CF₂/Ge(100)-(2×1)-Cl (one Cl bonded to each dimer atom), adsorbed without dissociation, 0.78/nm²; r2SCAN+rVV10 (remark: distant slab atoms move, so it may depend on the cell's size; at best metastable, as a reacted form is lower in r2SCAN+rVV10; a bond of the surface opens); shortest bond from adsorbate C to surface Ge 2.09 Å; largest change in C-F bond length on adsorption 0.078 Å